Within ωB97M-V//ωB97X-D3(BJ), gaseous MoOCl3 (name: trichlorooxomolybdenum) (remark: not checked against measurements) is found to have a vertical ionisation energy (VIE) of 9.19 eV, an adiabatic ionisation energy of 8.84 eV, an EA_v of 2.68 eV, an electron affinity (adiabatic) of 3.24 eV and a vertical detachment energy of the anion of 3.65 eV.
Na/B co-substituted wurtzite ZnO with cation-site fractions of 4.17% Na and 4.17% B (fully relaxed, single Zn₄₄Na₂B₂O₄₈ SQS) was studied in r2SCAN+rVV10 (remark: not checked against measurements), where its open-circuit longitudinal sound velocity along the c axis equals 6.54 km/s.
P21/c HfO₂ co-doped with 6.25% Al on the cation sublattice and 3.12% F on the anion sublattice (fully relaxed, single Hf₃₀Al₂O₆₂F₂ SQS) was studied in r2SCAN+rVV10 (remark: not checked against measurements), where its ΔE relative to the polar Pca2_1 phase equals -45.0 meV per formula unit.
Within r2SCAN+rVV10, the etch step (*N)3SiF + HF(g) + H2O(g) → (*N)2SiF2 + *NH + H2O(g) (HF breaking the Si-N back bond, with H2O as the proton's relay) on amorphous Si₃N₄ functionalized with NH₂ (4.3/nm²) and NH (4.3/nm²) (Si site with initial bond lengths Si-F 1.61 Å and Si-N 1.74, 1.74, 1.75 Å, breaking the 1.74 Å bond, 1.16 nm² cell) (remark: one patch of a glass that a learned potential made; one site of one small amorphous model; the surface is metastable, as it has a lower form) is found to have a zero-point energy term ΔZPE in the reaction barrier from the adsorbed state of -0.01 eV, a ZPE correction to the transition-state energy relative to the separated reactants of 0.18 eV and a vibrational zero-point term in the energy of co-adsorption of both unreacted molecules of 0.19 eV.
Within r2SCAN+rVV10, the etch step (*O)2SiF2 + PF3(g) → (*O)SiF3 + *OPF2 (PF3 breaking the Si-O back bond) on (0001)-oriented α-quartz (SiO₂) with 9.7 × 10¹⁴ geminal surface hydroxyls per cm² (1.44 nm² supercell) (remark: this method missed its lab check on barriers) is found to have an intrinsic activation barrier (referenced to the adsorbed reactants) of 3.00 eV, a transition state energy ETS referenced to the free reactants of 2.72 eV, a backward activation energy Ea,b of 1.21 eV and an overall reaction barrier, taken as the greatest climb from any state to one after it of 3.00 eV.
An In atom (neighbours O at 2.07, 2.11, 2.13, 2.21, 2.24 and 2.35 Å; nearest metal Zn at 3.06 Å; 2.6 Å from the defect) at interstitial H (charge +1; as a hydroxyl; nearest metals Zn at 2.3 Å, In at 2.6 Å, In at 2.6 Å, Zn at 2.6 Å and In at 2.9 Å) in amorphous In-Zn oxide (In:Zn = 2:1) was studied in r2SCAN ΔSCF (remark: not checked against measurements; a learned potential made the glass; without the cell's charged background, about 0.2 eV higher per unit of positive charge), where its In 3d core-level shift (CLS) from the mean In binding energy in the pristine film equals -0.22 eV.
A N vacancy defect (Vac_N) in sinoite (Si₂N₂O) (charge +2, spin 1/2, about C1 symmetry, nucleus: Si with 1 O at 1.67 Å and 3 N at 1.71 to 1.72 Å, 5.17 Å from the atom with the most spin) was studied in hybrid DFT (HSE06) (remark: this charge is never the stable one; the isotropic part lacks core polarization), where its isotropic hyperfine constant a(²⁹Si) equals -9.85 MHz and its axial component b of the ²⁹Si hyperfine tensor (A∥ = a + 2b) equals -1.24 MHz.
Within rev-vdW-DF2, CF₂CCHCCF adsorbed on θ-CuAl₂(001) with Al termination is found to have an adsorption zero-point energy difference, adsorbed minus free state of -0.01 eV, a net Bader charge of the adsorbate of -3.21 e, a change in work function due to adsorption of one adsorbate per 1.46 nm² of 0.66 eV and a highest adsorbate normal-mode frequency (harmonic approximation) of 3002 cm-1.
5-atom tantalum cluster on the (0001) surface of ruthenium (minimum-energy configuration found, non-reacted with the surface) was studied in RPBE (remark: the same calculation in r2SCAN+rVV10 missed its lab check), where its per-atom dissociation energy of the supported cluster into isolated adatoms equals -0.11 eV, its detachment energy of one atom to an isolated adatom equals -0.09 eV, its formation energy per atom relative to the bulk metal equals 0.38 eV, its mean adsorption energy per atom relative to free atoms (positive = exothermic) equals 7.10 eV and its dissociation energy into adsorbed 3-atom and 2-atom clusters equals -0.15 eV.
RhCp(CO)2 adsorbed on Rh(111) precovered with 5.7 CO per nm² (1.57 nm² surface supercell) was studied in rev-vdW-DF2 (remark: this method missed its lab check on clean surfaces), where its ΔE_ads (negative for stable adsorption) equals -3.38 eV.
Within r2SCAN ΔSCF on r2SCAN+rVV10 geometries, a Cl atom (bonded to Ta, and to Ti of the surface; one of 4 alike) of intact adsorbed TaCl5 on bare C54-phase TiSi₂(001) (adsorbed at an areal density of 0.64/nm²) (remark: its lab check passed, but had no case like this; the thin slab distorts; the surface is metastable, as it has a lower form; at best metastable, as a reacted form is lower) is found to have a Cl 2p3/2 core-level binding energy (CLBE, Fermi-level reference, aligned to one measured peak) of 198.62 eV.
a slab model of the monoclinic Hf₀.₅Zr₀.₅O₂ (-111) surface (P21/c, free-standing, 5 cation layers) (5 H₂O adsorbed on each side of the slab per 44 Å² cell, alternating Hf and Zr cation planes) was studied in r2SCAN+rVV10 (remark: this method missed its lab check), where its surface energy γ (mean of both faces, relative to the crystal and free H2O at 0 K) equals -0.69 J/m² and its binding energy per adsorbed H₂O relative to the pristine film (negative for favorable binding) equals -1.165 eV.
acetylacetone (enol) adsorbed on TiN(111), with a full layer of O in the places of the next N, and H on one O in three (coverage 1.08 per nm², intact) was studied in r2SCAN+rVV10 (remark: an idealized termination), where its deformation energy of the substrate equals 0.07 eV, its E(adsorbate in adsorbed geometry) − E(relaxed free adsorbate) equals 0.03 eV, its ΔE_int of the deformed adsorbate and slab equals -1.14 eV and its change in nonlocal dispersion energy on adsorption equals -0.45 eV.
Within B2GP-PLYP-D3(BJ)//ωB97X-D3(BJ), the gas-phase dissociation InMe(OtBu) → InMe + OtBu (remark: not checked against measurements) is found to have a 0 K bond dissociation energy of 2.01 eV.
Within CCSD(T)//ωB97X-D3(BJ), the electron-induced heterolytic cleavage BCl₃(NH₃) → BCl₂(NH₃)⁺ + Cl⁻ in the gas phase (remark: not checked against measurements) is found to have a 0 K thermochemical threshold energy of 7.02 eV.
MgIn [P4/mmm] (r2SCAN structure) was studied in DFT (r2SCAN), where its ballistic conductance per unit area across the (001) plane equals 0.848 ×10¹⁵ S/m², its ballistic conductance per unit area across the (100) plane equals 0.903 ×10¹⁵ S/m², its ballistic conductance per unit area across the (110) plane equals 0.991 ×10¹⁵ S/m², its ballistic conductance per unit area across the (101) plane equals 0.892 ×10¹⁵ S/m² and its ballistic conductance per unit area across the (111) plane equals 0.980 ×10¹⁵ S/m².